Crystal & Symmetry & Case & Functional & Phonon MFP Λ at κ$_{cum}$/κ$_{L}$ = 10% [nm] & Phonon MFP Λ at κ$_{cum}$/κ$_{L}$ = 50% [nm] & Phonon MFP Λ at κ$_{cum}$/κ$_{L}$ = 90% [nm] \\
\hline
zinc-blende CSi & - & RTA, 300 K & r2SCAN + Boltzmann transport (3- and 4-phonon and isotope scattering) & 71 & 580 & 17000 \\
ZB AsIn & - & RTA, 300 K & HSE06 (partly with r2SCAN force constants) + Boltzmann transport (3- and 4-phonon and isotope scattering) & 33 & 420 & 2400 \\
zinc-blende InP & F$\bar{4}$3m, no. 216 & RTA, 300 K & r2SCAN + Boltzmann transport (3- and 4-phonon and isotope scattering) & 65 & 640 & 5000 \\